First-principles data

Formula, Space group, System, Method, Remark, "Maximum stable charge state, q_max [e]", Lower limit of the stable charge states [e]
ordered Mg0.75Cd0.25Te, P-43m, "Y at the Cd position (Y_Cd), ordered phase of the alloy", DD-RSH-CAM, a lower state may be missing; a further charge may be stable; this method missed its lab check, 1, -1